Simulation summary

* TaTiHoO6 (Pna2_1), (211)-oriented surface: DFT (r2SCAN) surface energy σ 1.41 J m-2
* Al12Mo (Im-3): DFT (r2SCAN) density 3.26 g/cm3, formation energy ΔEcp relative to the most competing phases 15 meV atom⁻¹, cohesive energy of the solid 3.86 eV per atom, Fermi-level density of states 0.27 per eV per atom [expt.: density = 3.28 g/cm³ (pycnometric)]